First-principles data

the product complex of the gas-phase reaction Al(CH3CH(CH3)O)(CH3)2 + Si(OH)3(Si(OH)3) → Al(CH3CH(CH3)O)(Si(OH)3)(CH3) + Si(OH)3(CH3) (singlet; second reactant: a molecular model of an oxygen vacancy, which is an Si-Si bond; surface modeled: silica) was studied in ωB97X-D3(BJ), where its relative entropy at 298 K and 1 bar (vs. separated reactants) equals -233.6 J/(mol K), its bond length d_Al–O of the additional bond between the two reacting species equals 1.93 Å, its Al-O MBO (additional reactant–reactant bond) equals 0.58 and its net Hirshfeld charge on the first reactant moiety equals -0.10 e.
Within ωB97X-D3(BJ), the prereaction complex for gas-phase formation of Mo(NH$_2$)$_2$F$_4$ and HF from Mo(NH$_2$)F$_5$ and NH$_3$ by protonolysis (multiplicity: singlet) is found to have a relative entropy at 298 K and 1 bar (vs. separated reactants) of -157.0 J/(mol K) and a net Hirshfeld charge on the first reactant moiety of -0.26 e.
an intermediate of the gas-phase ligand exchange Rh(EtCp)(cod) + Al(CH3)3 → Rh(CH3)(cod) + Al(EtCp)(CH3)2 (singlet, with both the old and the new bonds; cod: 1,5-cyclooctadiene) was studied in ωB97X-D3(BJ), where its relative entropy at 298 K and 1 bar (vs. separated reactants) equals -201.1 J/(mol K), its bond length d_Rh–Al of the additional bond between the two reacting species equals 2.66 Å, its Rh-Al MBO (additional reactant–reactant bond) equals 0.23 and its net Hirshfeld charge on the first reactant moiety equals 0.20 e.
the reactant complex of the gas-phase protolysis ReCl5 + HN(CH3)2 → Re(N(CH3)2)Cl4 + HCl (triplet) was studied in ωB97X-D3(BJ) (ωB97X-V for some structures), where its relative entropy at 298 K and 1 bar (vs. separated reactants) equals -171.3 J/(mol K).
Within ωB97X-D3(BJ), the prereaction complex for gas-phase formation of WO(NH$_2$)$_2$F$_2$ and HF from WO(NH$_2$)F$_3$ and NH$_3$ by protonolysis (multiplicity: singlet) is found to have a relative entropy at 298 K and 1 bar (vs. separated reactants) of -149.4 J/(mol K) and a net Hirshfeld charge on the first reactant moiety of -0.30 e.
Within ωB97X-D3(BJ), the product complex of the gas-phase ligand exchange Co(Me-amd)2 + AlCl3 → Co(Me-amd)Cl + Al(Me-amd)Cl2 (quartet; Me-amd: N,N'-dimethylacetamidinate) is found to have a relative entropy at 298 K and 1 bar (vs. separated reactants) of -212.5 J/(mol K), a bond length d_Co–Cl of the additional bond between the two reacting species of 2.39 Å, a Co-Cl MBO (additional reactant–reactant bond) of 0.46, a bond length d_N–Al of the additional bond between the two reacting species of 1.86 Å, a N-Al MBO (additional reactant–reactant bond) of 0.85 and a net Hirshfeld charge on the first reactant moiety of 0.29 e.
the reactant complex of the gas-phase addition W((CH3)3CN)2(N(CH3)2)2 + CH3OH → W((CH3)3CNH)((CH3)3CN)(N(CH3)2)2(CH3O) (multiplicity: singlet) was studied in ωB97X-D3(BJ), where its relative entropy at 298 K and 1 bar (vs. separated reactants) equals -159.3 J/(mol K) and its net Hirshfeld charge on the first reactant moiety equals 0.05 e.
Within ωB97X-D3(BJ), the gas-phase RuCl2(CO)3 + SiCl3 abstraction product complex before separation into RuCl(CO)3 and SiCl4 (doublet) is found to have a relative entropy at 298 K and 1 bar (vs. separated reactants) of -171.5 J/(mol K), a net Hirshfeld charge on the first reactant moiety of -0.14 e and a sum of atomic spin populations over the first reactant of 0.99.
the product complex (PC) for the ligand exchange Pt(CH$_2$CHCH$_2$)$_2$(g) + SiCl(CH$_3$)$_3$(g) → Pt(CH$_2$CHCH$_2$)Cl(g) + Si(CH$_2$CHCH$_2$)(CH$_3$)$_3$(g) (multiplicity: singlet) was studied in ωB97X-D3(BJ), where its relative entropy at 298 K and 1 bar (vs. separated reactants) equals -165.5 J/(mol K) and its net Hirshfeld charge on the first reactant moiety equals 0.29 e.
the prereaction complex for the insertion Ta(CH$_3$)$_3$Cl$_2$(g) + SiF$_2$(g) → Ta(SiClF$_2$)(CH$_3$)$_3$Cl(g) (multiplicity: singlet) was studied in ωB97X-D3(BJ), where its relative entropy at 298 K and 1 bar (vs. separated reactants) equals -150.4 J/(mol K) and its net Hirshfeld charge on the first reactant moiety equals 0.09 e.
the prereaction complex for the insertion InCl$_3$(g) + SiHCl(g) → In(SiHCl$_2$)Cl$_2$(g) (multiplicity: singlet) was studied in ωB97X-D3(BJ), where its relative entropy at 298 K and 1 bar (vs. separated reactants) equals -162.1 J/(mol K), its bond length d_In–Cl of the additional bond between the two reacting species equals 2.47 Å, its In-Cl MBO (additional reactant–reactant bond) equals 0.54 and its net Hirshfeld charge on the first reactant moiety equals 0.01 e.
the AlH(CH$_3$)$_2$···CH$_3$CH(CH$_3$)OH reactant complex on the gas-phase protonolysis pathway to Al(CH$_3$CH(CH$_3$)O)(CH$_3$)$_2$ + H$_2$ (multiplicity: singlet) was studied in ωB97X-D3(BJ), where its relative entropy at 298 K and 1 bar (vs. separated reactants) equals -174.6 J/(mol K) and its net Hirshfeld charge on the first reactant moiety equals -0.31 e.
Within ωB97X-D3(BJ), the reactant complex (RC) for the abstraction Ti(CH$_3$)Cl$_3$(g) + CH$_3$(g) → Ti(CH$_2$)Cl$_3$(g) + CH$_4$(g) (spin doublet) is found to have a relative entropy at 298 K and 1 bar (vs. separated reactants) of -94.4 J/(mol K), a net Hirshfeld charge on the first reactant moiety of -0.02 e and a sum of atomic spin populations over the first reactant of 0.06.
the reactant complex of the gas-phase oxidative addition Cu(acac) + HI → CuH(acac)I (singlet; acac: acetylacetonate) was studied in ωB97X-D3(BJ), where its relative entropy at 298 K and 1 bar (vs. separated reactants) equals -122.2 J/(mol K) and its net Hirshfeld charge on the first reactant moiety equals -0.17 e.
an intermediate of the gas-phase silylation Ir(Me-amd)(CO)2 + Si2H6 → Ir(SiH3)(CO)2 + SiH3N(C(CH3)(NCH3))(CH3) (singlet, whose only reacting bonds are the old Ir-N and the new Ir-Si; Me-amd: N,N'-dimethylacetamidinate) was studied in ωB97X-D3(BJ), where its relative entropy at 298 K and 1 bar (vs. separated reactants) equals -167.7 J/(mol K), its bond length d_Ir–Si of the additional bond between the two reacting species equals 2.39 Å, its Ir-Si MBO (additional reactant–reactant bond) equals 0.79 and its net Hirshfeld charge on the first reactant moiety equals 0.22 e.
the reactant complex of the gas-phase reaction Hf(CH3O)3Cp + cyclo[NHSiH2NHSiH2] → Hf(NHSiH2NHSiH2OCH3)(CH3O)2Cp (singlet; second reactant: a molecular model of a silazane ring of two Si; surface modeled: silicon nitride) was studied in ωB97X-D3(BJ) (remark: a structure keeps a stray imaginary mode), where its relative entropy at 298 K and 1 bar (vs. separated reactants) equals -190.6 J/(mol K).